Computed values

wurtzite boron monophosphide [#186] by DFT (PBEsol) => ρ 3.005 g/cm3, nearest-neighbor distance averaged over all atoms 1.952 Å, lattice parameter a 3.180 Å, c-axis length 5.275 Å, mean distance d<sub>avg</sub> of the 4 nearest atoms from the B site 1.957 Å; vs experiment: BP (F-43m): density = 2.9 g/cm³
Mg<sub>2</sub>ZrGeO<sub>6</sub> [#146] by SevenNet-l3i5 (machine-learned potential) => elastic stiffness c44 67.32 GPa, polycrystalline Poisson's ratio ν (Hill average) 0.279, polycrystalline longitudinal sound velocity 7.181 km/s, speed of sound (shear waves, polycrystal) 3.977 km/s, elastic Debye temperature θ<sub>D</sub> 593.8 K
AgCu2Sn [Pm] by PET-MAD-S 1.6 (machine-learned potential) => enthalpy of formation 0.08 eV/atom
Ge<sub>2</sub>SeTe [#156], +0.75% uniaxial strain along [11-20] by DFT (PBEsol) => average lateral strain -0.239 %